With rev-vdW-DF2, we obtain for the reaction Ni(EtCp)2(g) + 7 N2H4(g) → Ni(s) + 14 HCN(g) + 16 H2(g) (remark: this method missed its lab check, putting depositions too far uphill) a ΔE_elec of reaction of 16.55 eV, a reaction free energy at 200 °C with each gas at 1 bar of -2.51 eV, a reaction free energy at 300 °C with each gas at 1 bar of -5.55 eV and a reaction free energy at 400 °C with each gas at 1 bar of -8.65 eV. With RPBE//rev-vdW-DF2, we obtain for the reaction W(C₆H₆)₂(g) + 6 O₂(g) → W(s) + C₆H₆(g) + 6 CO₂(g) + 3 H₂(g) (remark: this method missed its lab check, putting depositions too far uphill) a ΔE_elec of reaction of -26.09 eV, a reaction free energy at 200 °C with each gas at 1 bar of -28.13 eV, a reaction free energy at 300 °C with each gas at 1 bar of -28.48 eV and a reaction free energy at 400 °C with each gas at 1 bar of -28.85 eV. With optB88-vdW//rev-vdW-DF2, we obtain for the reaction 3 Al(CH3CH(CH2)CH3)3(g) + 1/2 [Cu(Me-amd)]2(g) → CuAl2(s) + Al(CH3CH(CH2)CH3)2(Me-amd)(g) + 7 CH3C(CH2)CH3(g) + 7/2 H2(g) (Me-amd: N,N'-dimethylacetamidinate) (remark: this method missed its lab check, putting depositions too far uphill) a ΔE_elec of reaction of 2.62 eV, a reaction free energy at 200 °C with each gas at 1 bar of -3.99 eV, a reaction free energy at 300 °C with each gas at 1 bar of -5.16 eV and a reaction free energy at 400 °C with each gas at 1 bar of -6.34 eV. Calculations on the reaction PtF6(g) + 3 chd(g) → Pt(s) + 3 C6H6(g) + 6 HF(g) (chd: 1,3-cyclohexadiene) with RPBE//rev-vdW-DF2 (remark: this method missed its lab check, putting depositions too far uphill) yield a ΔE_elec of reaction of -9.36 eV, a reaction free energy at 200 °C with each gas at 1 bar of -12.70 eV, a reaction free energy at 300 °C with each gas at 1 bar of -13.35 eV and a reaction free energy at 400 °C with each gas at 1 bar of -14.00 eV.